formula, symmetry, case, theory, magnetization M [μ_B/atom]
MnReB8, P2/m, on the lattice of MnFeB8, HSE, 0.1
CaMnF6 (calcium manganese fluoride), P312, -, GGA-PBEsol, 0.4
Ba2MnIn2O6 (barium manganese indium oxide), R-3m, -, HSE, 0.3
Sr2CrNbO6 (strontium chromium niobium oxide), C2/m, spins alternating (001) planes, r²SCAN, 0.0